crystal; space group; case; theory; remark; result
gas-phase dissociative ionization e⁻ + Ta(CH2SiMe3)Cl4 → TaCl4⁺ + CH2SiMe3 + 2 e⁻; -; -; ωB97M-V//ωB97X-D3(BJ); not checked against measurements; thermochemical threshold at 0 K 9.81 eV
unsupported (-111) nanosheet comprising 6 cationic layers of m-Hf0.5Zr0.5O2 (P21/c); -; alternating Hf and Zr planes, bare slab, 1 Zn replacing Hf plus 1 O vacancy per 44 Å² in-plane cell, dopants one cation layer below the surface; r2SCAN+rVV10; not checked against measurements; "Zn solution energy with wurtzite ZnO as source and monoclinic HfO2 as sink 1.724 eV per Zn; doping-induced change in the vacuum level difference (dopant-side surface minus opposite surface) -0.06 eV"
bare Pd(111); -; ordered monolayer of the phosphonic acid C10H6F17O3P (R-PO(OH)2 → RPO3H* + ½ H2, R = 1H,1H,2H,2H-perfluorodecyl), 2.54 molecules per nm², 1 per cell; rev-vdW-DF2; "this kind of calculation missed its lab check; r2SCAN+rVV10's magnetism here may be an artefact; such changes were mostly too negative; without spin, though the layer may be magnetic"; work function shift relative to the uncoated surface 0.44 eV
amorphous In-Ga oxide (In:Ga = 1:1); -; "In atom (bonded to 6 O; 2.61 Å from the defect) at interstitial H (charge +1; as a hydroxyl; nearest metals Ga at 2.4 Å, Ga at 2.5 Å, In at 2.6 Å, In at 2.6 Å and In at 2.7 Å)"; r2SCAN meta-GGA; "such values missed their lab check, which had only other elements; a learned potential made the glass; the sign means little, as η is near 1"; "indium-115 quadrupolar coupling C_Q -254 MHz; quadrupolar asymmetry parameter η_Q 0.95"
tetragonal HfO2 (P42/nmc) with cation sites 3.12% occupied by Sr and O sites 1.56% vacant for compensation and 1.56% vacant uncompensated; -; fully relaxed Hf31SrO62 supercell, one special quasi-random structure; r2SCAN+rVV10; the tetragonal cell is distorted, and is tetragonal only on average; "mean Bader net atomic charge on strontium 1.60 e; mean Bader net atomic charge on hafnium 2.69 e; mean Bader net atomic charge on oxygen -1.37 e"
bare Ir(111); -; band of the Ir-O stretch of O bonded to C and Ir (one mode per cell) at the reacting site before the step OMe* + H* → MeOH (earlier: MeOH dissociates at a bond to H), 1.0 nm² cell; DFT (PBEsol); such values missed their lab check in r2SCAN+rVV10; harmonic frequency 492 cm^-1
gas-phase ion-pair formation e⁻ + SnMe2(NMe2) → SnMe2⁻ + NMe2⁺ (rearranged) + e⁻; -; -; PBE0-D3(BJ)//ωB97X-D3(BJ); not checked against measurements; thermochemical threshold at 0 K 6.67 eV
hydroxylated (-111) surface of monoclinic ZrO2 with 4.5 bridging OH groups per nm²; -; O atom (bonded to O and 3 Zr of the surface) of adsorbed atomic O, θ = 0.75 nm⁻²; r2SCAN+rVV10; a bond of the surface opens; "O–O_surf bond length 1.48 Å; distance from O to the nearest surface Zr atom 2.19 Å; longest O–Zr bond length to the surface 2.29 Å; vertical position with respect to the top non-H surface atom prior to adsorption -1.7 Å"
clean Ru(0001); -; band of the symmetric C-H stretch of CH3 bonded to N (4 modes per cell) at the reacting site after the step Ti(NMe2)4 → Ti(NMe2)3* + NMe2*, cell area 1.0 nm²; DFT (PBEsol); "not checked against measurements; the product may have lower forms"; infrared intensity I_⊥ (per cell, field perpendicular to the surface plane) 83 km/mol
hydroxylated m-HfO2(-111) with terminal and bridging OH coverages of 2.3 and 2.3 nm⁻²; -; "Ta atom (in C8H20N2OTa; bonded to 2 N and O, and to 2 O of the surface) of the adsorbed product of the step O-Ta(NtBu)(NEt2)2* + H2O → O-Ta(NtBu)(NEt2)(OH)* + HNEt2 (earlier: Ta(NtBu)(NEt2)3 binds at O-H and loses NEt2 as HNEt2), θ = 0.76 nm⁻²"; HSE06 ΔSCF on r2SCAN+rVV10 geometries; "its lab check passed, but had no case like this; its calibration, in a metal, may not carry over; the product may have lower forms; less sure for a transition metal in a compound"; Ta 4f7/2 binding energy (referenced to the vacuum level of the adsorbate-free surface, calibrated to one measured line) 30.23 eV
cubic yttrium(III) oxide; #206; Zr-H pair (Zr_Y–H_i), charge -1, C1 symmetry, local vibrational mode: the highest of 3; r2SCAN meta-GGA; -; "change in harmonic wavenumber upon deuteration at the defect's H site -336.6 cm^-1; H/D wavenumber ratio in the harmonic approximation on deuteration of the defect 1.397"
aqueous cleavage of the Si-O bond of Si(OH)3-OB(OH)3⁻ (a cluster model of borosilicate glass) by HF with H3PO4; -; associative mechanism, 3 additional explicit waters, preformed etchant complex at 1 mol/L; ωB97M-V/C-PCM//B3LYP-D4; "this method missed its lab check; the change with temperature is unreliable"; "per-bond log10 TST rate (rate in s⁻¹) for 1 M preassociated etchant at T = 80 °C 4.1; per-bond log10 TST rate (rate in s⁻¹) for 1 M preassociated etchant at T = 160 °C 5.6"
the reaction Al(N(CH3)2)F2* → AlF2* + N(CH3)2* on Al-terminated D023-ZrAl3(110); -; -; optB88-vdW//rev-vdW-DF2; this method puts whole depositions too far uphill; reaction energy E_rxn, non-interacting separate adsorbates 0.14 eV
OH-terminated α-cristobalite SiO2(101) with 4.9 single Si-OH groups per nm²; -; "gain peak (mostly the O-H stretch of hydrogen-bonded OH bonded to Si; the 3rd highest in wavenumber of 3 such) in the infrared difference spectrum (after less before, reacting groups only, field normal to the surface, 20 cm-1 line width) of the step O-H* + Si(nPr)(OMe)3 → O-Si(OMe)3* + C3H8, cell area 1.6 nm²"; r2SCAN+rVV10; "not checked against measurements; the product may have lower forms"; IR band strength gained per cell, quoted for a single line with the same peak height 260 km/mol
thermal ALD of Cu on Cu(111) from [Cu(Me-amd)]2, then NH3; -; doses: 10 Pa for 2 s then 100 Pa for 10 s, with 5 s purges, Me-amd: N,N'-dimethylacetamidinate; a mean-field microkinetic model on optB88-vdW//rev-vdW-DF2 (worse than guessing on published processes); "this model missed its lab check; the precursor already loosens a ligand as it lands; the model has no sink for the precursor's carbon, so any that stays limits growth; unlimited, CVD-like growth from an endless supply of gas"; "net Cu loading per cycle at T = 100 °C 0.33 atoms/nm²; net Cu loading per cycle at T = 300 °C 5600 atoms/nm²; net Cu loading per cycle at T = 400 °C 160000 atoms/nm²"
Mg adatom on Al(111); -; -; DFT (PBEsol); the same calculation in r2SCAN+rVV10 missed its lab check on barriers; surface migration energy by the hopping mechanism, easiest direction 0.025 eV